Computed values

compound & functional & remark & result \\
\hline
P diffusion along the Σ13 (31-40)[0001] symmetric tilt grain boundary in hcp Ru & RPBE & the same calculation in r2SCAN missed its lab check & substitutional phosphorus energy relative to the most stable phosphorus state there 0.00 eV; energy of the P–vacancy complex on Ru sites above the most stable P configuration there 1.02 eV; energy of the P interstitial/interstitialcy relative to the lowest-energy P configuration there 0.69 eV \\
intergranular phosphorus diffusion along the Σ3(111)[1-10] symmetrical tilt boundary in fcc copper & RPBE & the same calculation in r2SCAN missed its lab check & substitutional phosphorus energy relative to the most stable phosphorus state there 0.00 eV; energy of the P–vacancy complex on Cu sites above the most stable P configuration there 0.78 eV; energy of the P interstitial/interstitialcy relative to the lowest-energy P configuration there 1.83 eV \\